Calculated properties

Q: What does r2SCAN+SOC give for monoclinic Pd$_2$Ni$_3$In$_2$ (C2/m, no. 12) (sheared by +3% between the [100] and [010] axes)?
A: The calculated E$_g$ is 0.00 eV.

Q: What does r2SCAN give for tetragonal Mg$_2$Sc$_2$Au (I4/mmm, no. 139)?
A: The bulk modulus B is 61 GPa.

Task: estimate the r2SCAN result for LiMoPO (Pmma) (-1.2% biaxial strain in the (100) plane).
Answer: cell volume per atom 14.0 Å3/atom

Q: What does HSE06+D3(BJ) give for monoclinic ordered In$_{0.75}$Ga$_{0.25}$Te$_{0.25}$Se$_{0.75}$ (Pm, no. 6) (39% unlike-species pairs, Pm ordering)?
A: The calculated E$_g$ is 0.70 eV.